DFT results

## one Ti atom adsorbed on the Co(0001) slab with an applied equibiaxial tensile strain of 1.5%
RPBE results
nearest-neighbor Co distance at the lowest-energy site: 2.27 angstrom
height above the topmost atom of the clean surface at the most stable adsorption site: 1.69 angstrom
QTAIM (Bader) charge at the minimum-energy site: 0.93 e
adatom local spin magnetic moment, magnitude, by Hirshfeld analysis at the energetically most favourable site: 1.17 μB